First-principles data

Compound & Symmetry & Functional & Remark & Formation energy [eV per atom] \\
\hline
LiC12 & P6/mmm, No. 191 & PET-OMat-S (machine-learned potential) & doubtful: it includes the strain energy of another functional's geometry & -0.1 \\
SrCaAg3 & Cmcm, No. 63 & HSE06 & doubtful: it includes the strain energy of another functional's geometry & -0.3 \\
Ta3Mo3CN5 & P2 & PBEsol & - & -0.9 \\
TiNbCAs & P-3m1 & PBEsol & - & -0.9 \\